Simulation summary

Within PBEsol, copper(II) sulfide (#160) is found to have a formation energy of -0.23 eV per atom. When CuS (hexagonal, P63/mmc) is measured, the formation enthalpy is -53 kJ/mol.
spinel-like lithium cobalt oxide was studied in r2SCAN+rVV10, where its net magnetic moment equals 0.00 μB per atom.
CuTh2N3 (#71) was studied in r2SCAN, where its volume equals 16.8 Å³ per atom.
Within r2SCAN+rVV10, FrH (Pm-3m) is found to have a net magnetic moment of 0.00 μB per atom.
Pt2NiGe (#123) was studied in r2SCAN, where its volume equals 13.9 Å³ per atom.
SrAg2In (Pmma) was studied in anisotropic Eliashberg theory in PBEsol, where its superconducting temperature by anisotropic Eliashberg theory equals 0.1 K.
ScIr2B2 (P31) was studied in r2SCAN, where its density equals 12.58 g/cm³, its energy above competing phases equals 162 meV/atom, its cohesive energy equals 6.78 eV/atom and its states at Fermi level equals 0.48 per eV per atom.
Ac2ScAlO6 (Fm-3m) was studied in r2SCAN+rVV10, where its volume equals 12.4 Å³ per atom.
Within r2SCAN+rVV10, KHTeO3 (#1) is found to have a net magnetic moment of 0.00 μB per atom.
LiZrCl4 (#10) was studied in the Bethe-Salpeter equation (on r2SCAN's bands), where its binding energy of the lowest singlet exciton by the Bethe-Salpeter equation equals 1.515 eV and its height of the lowest singlet exciton above the lowest triplet equals 460.4 meV.
Within r2SCAN+rVV10, LiZr3SbTe3 (#11) is found to have a formation energy of -0.96 eV per atom.
Li4AgH3 (#166) was studied in optB86b-vdW, where its density equals 2.83 g/cm³ and its states at Fermi level equals 0.10 per eV per atom.